Computed values

[rev-vdW-DF2] *SiH4 → *SiH3 + *H on Mo(110) predosed with bromine to 6.2 atoms nm⁻², A = 1.12 nm² (remark: this method missed its lab check on clean surfaces' barriers): energy of the transition state relative to the gas-phase reactant = -1.21 eV